Simulation summary

Cu2VO5 (space group P-1) by DFT-HSE06 => largest site-resolved magnetic moment 0.74 μ_B, Js 0.12 T
yttrium zirconium iridium oxide YZrIrO6 (space group Pca2_1) by DFT-r2SCAN => largest site-resolved magnetic moment 0.57 μ_B, Js 0.00 T, energy by which FM order is favored over the best competing order -75 meV per magnetic atom